Simulation summary

- TaNi<sub>3</sub> (I4/mmm, No. 139), without spin polarization: r²SCAN density 12.33 g/cm³, cohesive energy 5.80 eV/atom, states at Fermi level 0.29 per eV per atom
- Li<sub>2</sub>CrO<sub>4</sub> (R3, No. 146): GGA-PBE density 1.85 g/cm³, energy above competing phases 35 meV/atom, cohesive energy 4.87 eV/atom; vs experimental value: Li2CrO4 (phenacite structure, R-3): density = 2.426 g/cm³
- CaLu<sub>4</sub>Au<sub>5</sub> (Cmcm, No. 63): r²SCAN density 12.63 g/cm³, energy above competing phases 15 meV/atom, cohesive energy 4.55 eV/atom, states at Fermi level 0.57 per eV per atom
- Ba<sub>2</sub>FeAl<sub>3</sub>O<sub>8</sub> (P3, No. 143): r2SCAN+U density 4.18 g/cm³, energy above competing phases 30 meV/atom
- CuMnF4 (I4/mcm): GGA-PBE density 4.62 g/cm³, energy above competing phases 103 meV/atom, cohesive energy 3.92 eV/atom
- K<sub>2</sub>CoH<sub>7</sub> (Imm2, No. 44): GGA-PBE density 1.74 g/cm³, energy above competing phases -103 meV/atom, cohesive energy 2.45 eV/atom
- RhCu<sub>2</sub> (P4/nmm, No. 129): r²SCAN density 10.33 g/cm³, energy above competing phases 27 meV/atom, cohesive energy 4.38 eV/atom, states at Fermi level 0.56 per eV per atom
- Nb<sub>3</sub>Zn (Pm-3n, No. 223): r²SCAN density 8.37 g/cm³, energy above competing phases 73 meV/atom, cohesive energy 5.21 eV/atom, states at Fermi level 1.08 per eV per atom
- Ac2NiCoO6 (R-3): HSE density 9.37 g/cm³
- Li<sub>2</sub>PdH<sub>2</sub> (I4/mmm, No. 139): r²SCAN density 4.14 g/cm³, energy above competing phases -38 meV/atom, states at Fermi level 0.07 per eV per atom
- NiMn<sub>2</sub>ReO<sub>6</sub> (R3, No. 146): r2SCAN+U density 6.82 g/cm³
- Pb<sub>3</sub>Zn<sub>2</sub>F<sub>10</sub> (Immm, No. 71), without spin polarization: r²SCAN density 6.97 g/cm³, cohesive energy 3.82 eV/atom
- hexagonal KLiSO<sub>4</sub>: r²SCAN density 2.40 g/cm³, energy above competing phases -7 meV/atom, cohesive energy 4.44 eV/atom; vs experimental value: density = 2.393 g/cm³
- Sc2ZnGa (P4/mmm): r²SCAN density 5.05 g/cm³, energy above competing phases 14 meV/atom, cohesive energy 3.64 eV/atom, states at Fermi level 0.62 per eV per atom
- CsBaBr<sub>3</sub> (Pnma, No. 62), without spin polarization: GGA-PBE density 3.91 g/cm³, cohesive energy 3.43 eV/atom; vs experimental value: CsBaBr3 (phase not stated): density = 3.8 g/cm³ (single crystal, Eu-doped)
- K<sub>2</sub>HfI<sub>6</sub> (Fm-3m, No. 225): r2SCAN+rVV10 density 4.55 g/cm³, energy above competing phases 39 meV/atom, cohesive energy 3.24 eV/atom
- Li<sub>2</sub>BaTe<sub>2</sub> (P-3m1, No. 164): GGA-PBE density 4.28 g/cm³, cohesive energy 3.33 eV/atom
- cubic Laves phase SrRh<sub>2</sub>: r²SCAN density 8.56 g/cm³, energy above competing phases -57 meV/atom, cohesive energy 4.50 eV/atom, states at Fermi level 0.78 per eV per atom; vs experimental value: density = 8.605 g/cm³ (Cu2Mg type (C15))
- CsMgPO4 (P21/c): r²SCAN density 3.50 g/cm³, energy above competing phases -51 meV/atom, cohesive energy 5.18 eV/atom
- SrSe<sub>11</sub>O<sub>23</sub> (Pc, No. 7): r2SCAN+rVV10 density 4.30 g/cm³, energy above competing phases 29 meV/atom, cohesive energy 3.70 eV/atom
- LuBrF (R-3m, No. 166): r2SCAN+rVV10 density 7.25 g/cm³, energy above competing phases 247 meV/atom, cohesive energy 4.97 eV/atom
- CoIr2Zn5 (Pbam): r2SCAN+rVV10 density 12.19 g/cm³, energy above competing phases 79 meV/atom, cohesive energy 3.73 eV/atom, states at Fermi level 0.35 per eV per atom
- MoCrB<sub>4</sub> (R3m, No. 160): r²SCAN density 6.27 g/cm³, energy above competing phases 16 meV/atom, cohesive energy 6.03 eV/atom, states at Fermi level 0.35 per eV per atom
- ordered RuBr<sub>2.5</sub>Cl<sub>6.5</sub> (P1, No. 1): r2SCAN+rVV10 density 2.74 g/cm³, energy above competing phases 33 meV/atom, cohesive energy 2.32 eV/atom